compound; symmetry; case; theory; theoretical bandgap [eV]
monoclinic CuAlGaS3Br; Cm, no. 8; [001]–[010] shear strain: +1.5%; HISS; 3.06
hexagonal TiCoGe; P63/mmc, no. 194; -; HSE06; 0.00